Computed values

- monoclinic HfO2 [P21/c], F on O's site next to a vacancy of O, on the O site with 3 Hf neighbours at a mean 2.08 Å and the O site with 3 Hf neighbours at a mean 2.08 Å, net spin 0 μB at charge +3 and 1 μB at charge +2: DFT-r2SCAN (remark: the pair isn't bound at some charges; from an extrapolated curve; such barriers missed their lab check, and real ones can be far lower) classical e⁻ capture barrier (CCD curve crossing, q_initial = +3) 0.10 eV